First-principles data

Calculations on a primary W recoil in tungsten(IV) selenide (2H, PKA with 6 Se neighbours, 150 atoms, T = 0 K, r2SCAN+rVV10 lattice, ≈3° from the reverse of one bond vector, 42° from the closest bond vector, θ_c = 47°, passing 1.4 Å from the Se atom 3.9 Å ahead) with r2SCAN molecular dynamics (remark: not checked against measurements) yield a displacement threshold T_d for residual damage of any type of 23.7 eV and a TDE for Frenkel pair production (PKA or any other atom) of 23.7 eV. Calculations on a primary Te recoil in diantimony tritelluride (tetradymite, 3 Sb neighbours, 140 atoms, 0 K, r2SCAN+rVV10 lattice, kick direction [0.09 0.91 -1 0.08], 16° off the nearest bond, impact parameter 0.8 Å at the Sb atom 2.9 Å downstream) with r2SCAN molecular dynamics (remark: not checked against measurements) yield a displacement threshold T_d for residual damage of any type of 16.4 eV. With r2SCAN molecular dynamics, we obtain for a recoiling O atom in InGaZnO4 (layered, Ga/Zn-ordered structure, axes b < a < c, bonded to 1 Ga and 3 In, 182-atom cell at 0 K, kicked along [-0.05 1 0.05], 39° from pointing at a bonded neighbour, on a line that passes 0.5 Å from the O atom 3.3 Å ahead) (remark: this method missed its lab check in oxides; may be off, as a trajectory didn't conserve energy well; may depend on the k-points and the cell's size) a displacement threshold T_d for residual damage of any type of 15.0 eV and a TDE for Frenkel pair production (PKA or any other atom) of 15.0 eV. With r2SCAN molecular dynamics, we obtain for a primary Sb recoil in gallium(III) antimonide (F-43m) (PKA coordinated by 4 Ga, 144-atom supercell, 0 K, recoil direction [0.32 -0.48 1], 26° from the direction to a bonded neighbor, impact parameter 1.2 Å with the Ga atom 2.4 Å ahead) (remark: not checked against measurements) a displacement threshold T_d for residual damage of any type of 11.4 eV and a TDE for Frenkel pair production (PKA or any other atom) of 11.4 eV.